First-principles data

bare W(110) versus amorphous Si3N4 with 4.3 NH2 and 4.3 NH per nm², initial uptake of HfI4 after the inhibitor (dimethylamino)trimethylsilane (100 Pa; a full layer wherever it stays), precursor at 10 Pa
functional: transition-state theory on optB88-vdW//r²SCAN+rVV10 (no better than guessing on published processes)
remark: r2SCAN+rVV10 missed its lab check on sticking probabilities; first steps on ideal surfaces, not a film's selectivity; one patch of a glass that a learned potential made; the slab has a lower form; this approach missed its lab check on selectivity; uptake on Si3N4 may be too high; uptake on W(110) is rough
base-10 logarithm of the uptake rate on W(110) relative to Si3N4 at 150 °C: -0.6
base-10 logarithm of the uptake rate on W(110) relative to Si3N4 at 250 °C: -1.3
base-10 logarithm of the uptake rate on W(110) relative to Si3N4 at 350 °C: -1.8